compound; symmetry; functional; barrier to sliding [meV/Å²]; barrier to sliding, at the harder gap if there are two [meV/Å²]
Co3Ta4Se12; P-1; r²SCAN+rVV10; 3.47; 3.47